Computed values

| Compound | Symmetry | Method | Result |
|---|---|---|---|
| hexagonal Al2CaSi2 | P6_3/mmc, #194 | DFT-r2SCAN | CIELAB lightness L* 73; a* value 0.00; colour coordinate b* -5; colour coordinate C* (CIELAB) 5 |
| orthorhombic Ga9La3Zn2 | Immm, #71 | DFT-r2SCAN | bandwidth of hyperbolic dispersion 0.00 eV; mean interband ε″ (800–2500 nm) 50 |
| tetragonal MoNb5Ta2 | I4/mmm, #139 | DFT-r2SCAN | atomic volume 18 Å³/atom |
| orthorhombic AgS4ScSn | Imma, #74 | DFT-r2SCAN | a-axis electron effective mass 0.20 m_0; electron effective mass along [001] 0.23 m_0; electron effective mass along b 0.32 m_0 |